{"compound": "La₄RuCu₃", "space_group": "Pmm2, orthorhombic", "system": "Au_{Cu} (next to 7 La and 2 Ru), 1 out of 12", "method": "vdW-DF3-opt1", "electronic density of states near the Fermi level (within about 0.4 eV) [states/eV per atom]": 0.850}
{"compound": "MgHf₂Ga₉", "space_group": "P4/mmm, tetragonal", "system": "Ta_{Hf}, 1 out of 8", "method": "r2SCAN", "electronic density of states near the Fermi level (within about 0.4 eV) [states/eV per atom]": 0.369}
{"compound": "Cr₄AgZnSe₈", "space_group": "I4̄m2, tetragonal", "system": "Bi_{Se} (next to 1 Ag and 3 Cr), 1 out of 16", "method": "BEEF-vdW", "electronic density of states near the Fermi level (within about 0.4 eV) [states/eV per atom]": 0.318, "spin polarization near E_F [%]": 42.57, "total spin magnetic moment of the cell [μB]": 23.83, "maximum local spin moment [μB]": 3.049}
{"compound": "YRh₄Ge₂", "space_group": "P4₂/mnm, tetragonal", "system": "Cu_{Rh}, 1 out of 16", "method": "HSE12", "electronic density of states near the Fermi level (within about 0.4 eV) [states/eV per atom]": 0.401}
{"compound": "NbS", "space_group": "P3̄m1, trigonal", "method": "PBEsol", "electronic density of states near the Fermi level (within about 0.4 eV) [states/eV per atom]": 0.608}
{"compound": "Ba₂CuO₃", "space_group": "Immm, orthorhombic", "system": "Cl_{O} (next to 1 Cu), 1 out of 15", "method": "HSE06", "electronic density of states near the Fermi level (within about 0.4 eV) [states/eV per atom]": 0.027}
{"compound": "Pt₅Sn₂", "space_group": "P4/mmm, tetragonal", "system": "Bi_{Sn} (12-fold site), doped with 12.5% bismuth", "method": "HSE06", "electronic density of states near the Fermi level (within about 0.4 eV) [states/eV per atom]": 0.188}
{"compound": "ScZrRu2", "space_group": "Fm-3m", "method": "PBEsol", "remark": "doubtful: the average over energy may be far from the value at the Fermi level itself, and can even change the other way", "electronic density of states near the Fermi level (within about 0.4 eV) [states/eV per atom]": 0.501}
{"compound": "UNi₂Al₃", "space_group": "Cmmm, orthorhombic", "system": "Sc_{U}, 1 out of 6", "method": "PBEsol", "electronic density of states near the Fermi level (within about 0.4 eV) [states/eV per atom]": 1.053, "spin polarization near E_F [%]": 8.66, "total spin magnetic moment of the cell [μB]": 1.638, "maximum local spin moment [μB]": 1.628}
{"compound": "Ca₄MgIn₃", "space_group": "R3̄m, rhombohedral", "system": "Ga_{In} (14-fold site), 1 out of 12", "method": "PBEsol", "electronic density of states near the Fermi level (within about 0.4 eV) [states/eV per atom]": 0.511}
{"compound": "FeIr₃", "space_group": "P4/mmm, tetragonal", "method": "HISS", "electronic density of states near the Fermi level (within about 0.4 eV) [states/eV per atom]": 0.656, "maximum local spin moment [μB]": 3.749}
{"compound": "La4Ru4AlGa", "space_group": "C2", "method": "HSE06", "electronic density of states near the Fermi level (within about 0.4 eV) [states/eV per atom]": 0.379, "formation energy referenced to the C2/c phases of La₂Ru₂Al and La₂Ru₂Ga [meV/atom]": -0.014}